* LiCuGa$_2$Se$_2$S$_2$ (C2): r2SCAN heat of formation -0.88 eV per atom
* CsN3 (R-3m): SCAN+rVV10 volume 26.8 Å³/atom
* Mg$_2$GaPN$_4$ (Pmn2$_1$), -0.8% (001) biaxial strain: r2SCAN+D3(BJ) volume 10.7 Å³/atom
* MnCo$_2$Ga$_3$ (P4/mmm), -1.2% (110) biaxial strain: PET-OMat-S (machine-learned potential) volume 12.3 Å³/atom
* Nb2CSeTe (Cm): rVV10 computed VBM–CBM gap 0.00 eV
* RuCo$_2$Al$_3$ (P4/mmm): r2SCAN+rVV10+SOC DOS near E$_F$ (about ±0.2 eV) 0.328 states/eV per atom
* SrLi2PtPb (I4mm): r2SCAN+SOC DOS near E$_F$ (about ±0.2 eV) 0.393 states/eV per atom
* MnInSn (Pmmm): HSE06 magnetic moment 0.00 μB/atom